1. Cl-covered Si(001)-2×1, reaction GeCl2(g) + Cl* → GeCl3* (insertion in a surface bond) at a surface Ge atom next to Ge, 2.36 nm² cell: transition-state theory on rev-vdW-DF2//r2SCAN+rVV10 (remark: not checked against measurements) log10(k/s⁻¹) from the adsorbed state at 800 °C 8.8
2. mono-H-terminated Si(100)-(2×1) (one H bonded to each dimer atom), etch step (*Si)2(*SiH)SiF + HF(g) + HF(g) → (*Si)2SiF2 + *SiH2 + HF(g) (HF breaking the Si-Si dimer bond, with a second HF as the proton's relay), 1.18 nm² cell: transition-state theory on HSE06-D3(BJ)//r2SCAN+rVV10 (remark: r2SCAN+rVV10 missed its lab check on barriers) log10(k/s⁻¹) from the adsorbed state at 25 °C -12.2, log10(k/s⁻¹) from the adsorbed state at 250 °C -2.0, log10(k/s⁻¹) from the adsorbed state at 600 °C 3.4
3. α-cristobalite SiO$_2$(101) with 4.9 single Si-OH groups per nm², reaction O-Ta(NMe2)4* + H2O → O-Ta(NMe2)3(OH)* + HNMe2 (co-reactant's ligand exchange; following O-H* + Ta(NMe2)5 → O-Ta(NMe2)4* + HNMe2; the grafted Ta is bonded to one O of the surface), 1.63 nm² cell: transition-state theory on HSE06-D3(BJ)//r2SCAN+rVV10 (remark: r2SCAN+rVV10 missed its lab check on barriers) log10(k/s⁻¹) from the adsorbed state at 300 °C 9.2, log10(k/s⁻¹) from the adsorbed state at 400 °C 9.7
4. NH$_2$/NH-terminated β-Si$_3$N$_4$(0001) (6.0 NH$_2$ nm⁻², 6.0 NH nm⁻²), reaction N-H* + Ti(OiPr)4 → N-Ti(OiPr)3* + iPrOH (first ligand exchange), 1.50 nm² cell: transition-state theory on ωB97M-V//r2SCAN+rVV10 (remark: r2SCAN+rVV10 missed its lab check on barriers; the products lie above the transition state) log10(k/s⁻¹) from the adsorbed state at 100 °C 2.6, log10(k/s⁻¹) from the adsorbed state at 200 °C 4.7, log10(k/s⁻¹) from the adsorbed state at 300 °C 6.1, log10(k/s⁻¹) from the adsorbed state at 400 °C 7.1